Calculated properties

At the r²SCAN level, AlIn2Sc5 in I4/mmm shows a log moment slope with log volume of 0.39 and a hydrostatic bulk modulus of 69.4 GPa. According to r2SCAN+U, SnV5P6O24 in P1 has a log moment slope with log volume of 0.22 and a hydrostatic bulk modulus of 150 GPa. At the r2SCAN+U level, Cu2FeO4 in I41/amd shows a log moment slope with log volume of 0.01 and a hydrostatic bulk modulus of 72.6 GPa. According to r²SCAN, Cu3SmBa2O7 in Pmmm (remark: 4f moments left out) has a log moment slope with log volume of 0.76 and a hydrostatic bulk modulus of 123 GPa. According to r²SCAN, Ga4Ni2Ti3 in C2/m has a log moment slope with log volume of 3.98 and a hydrostatic bulk modulus of 137 GPa. At the r²SCAN level, ScCo4Sn4Ge2 in I-42m shows a log moment slope with log volume of 3.91 and a hydrostatic bulk modulus of 125 GPa. At the r²SCAN level, AlCu6Ba12 in Im-3 shows a log moment slope with log volume of 0.64 and a hydrostatic bulk modulus of 14.5 GPa. At the r²SCAN level, Nb3Ti3Ge2 in R32 shows a log moment slope with log volume of 2.89 and a hydrostatic bulk modulus of 155 GPa. According to r²SCAN, Sn2Ti6N in Fm-3m has a log moment slope with log volume of 4.72 and a hydrostatic bulk modulus of 137 GPa. At the r²SCAN level, Al2NiCr in P4/mmm shows a log moment slope with log volume of 1.94 and a hydrostatic bulk modulus of 125 GPa. At the r2SCAN+rVV10 level, Nb5Te8 in C2/m shows a log moment slope with log volume of 1.40 and a hydrostatic bulk modulus of 62.7 GPa. According to r²SCAN, hexagonal VBaSe3 has a log moment slope with log volume of 0.32 and a hydrostatic bulk modulus of 44.8 GPa. At the r²SCAN level, Al3Ir4Fe in P4/mmm shows a log moment slope with log volume of 0.40 and a hydrostatic bulk modulus of 251 GPa. At the r²SCAN level, Fe8Al in I4/mmm shows a log moment slope with log volume of 0.64 and a hydrostatic bulk modulus of 161 GPa. According to r²SCAN, SnMn3Ta2 in P63/mmc has a log moment slope with log volume of 1.49 and a hydrostatic bulk modulus of 133 GPa. At the r²SCAN level, Pt4Ni3Nb in I4/mmm shows a log moment slope with log volume of 2.32 and a hydrostatic bulk modulus of 233 GPa. At the r²SCAN level, Zn3PtY3 in Imm2 shows a log moment slope with log volume of -2.19 and a hydrostatic bulk modulus of 71.1 GPa. According to r²SCAN, CoFeLaSi2 in I-4m2 has a log moment slope with log volume of 5.68 and a hydrostatic bulk modulus of 91.0 GPa. According to r²SCAN, CrPd9Sb2 in P4/mmm has a log moment slope with log volume of 0.50 and a hydrostatic bulk modulus of 162 GPa. According to r²SCAN, rock salt RhH has a log moment slope with log volume of 0.92 and a hydrostatic bulk modulus of 242 GPa. At the r2SCAN+U+rVV10 level, Rb2CrCl4 in I4/mmm shows a log moment slope with log volume of 0.06 and a hydrostatic bulk modulus of 26.2 GPa. According to r²SCAN, SnTi5Si2 in I4/mcm has a log moment slope with log volume of 3.31 and a hydrostatic bulk modulus of 122 GPa. At the r²SCAN level, ZnEu in Pm-3m shows a log moment slope with log volume of 0.05 and a hydrostatic bulk modulus of 37.1 GPa. At the r²SCAN level, Bi2CrSc6 in P-62m shows a log moment slope with log volume of 0.78 and a hydrostatic bulk modulus of 63.8 GPa. According to r²SCAN, PtRhCoFe in I-4m2 has a log moment slope with log volume of 0.47 and a hydrostatic bulk modulus of 206 GPa. At the r²SCAN level, W3Cr2 in P4/mmm shows a log moment slope with log volume of 14.9 and a hydrostatic bulk modulus of 295 GPa. At the r²SCAN level, IrMnY in Imma shows a log moment slope with log volume of 0.91 and a hydrostatic bulk modulus of 126 GPa. According to r²SCAN, Cu2O3 in Ia-3 has a log moment slope with log volume of 1.03 and a hydrostatic bulk modulus of 186 GPa. According to r²SCAN, V2GaSn2 in Cmce has a log moment slope with log volume of 4.53 and a hydrostatic bulk modulus of 99.6 GPa. According to r²SCAN, GaZnCo2 in I4/mmm has a log moment slope with log volume of 3.00 and a hydrostatic bulk modulus of 142 GPa. At the r²SCAN level, Pt6CrTa in P4/mmm shows a log moment slope with log volume of 0.30 and a hydrostatic bulk modulus of 251 GPa. According to r²SCAN, Ag2PtSc8 in C2/m has a log moment slope with log volume of 0.05 and a hydrostatic bulk modulus of 76.5 GPa.